We ran HSE on CoBe₂CuO₄ in P3̄m1 (temperature: 300) and found that its κ_L along the highest-κ_L direction (BTE, HSE06, 300 K) is 158.33 W m⁻¹ K⁻¹, its HSE06-BTE average κ_lat at 300 K with no isotope scattering is 131.10 W m⁻¹ K⁻¹, its four-phonon scattering fraction for heat-carrying phonons at 300 K (BTE, HSE06) is 4.4 %, its mean free path above which phonons carry half of the heat at 300 K (Boltzmann transport, HSE06) is 85.4 nm, its κ_L along a at 300 K (HSE06, BTE) is 158.33 W m⁻¹ K⁻¹ and its HSE06 phonon thermal conductivity in the b direction at 300 K from Boltzmann transport theory is 158.33 W m⁻¹ K⁻¹.
We ran r²SCAN+rVV10 on Th₆Rb₁₂Se₁₉ in Cm and found that its modulus of elasticity in shear is 13 GPa and its tensile modulus is 34 GPa.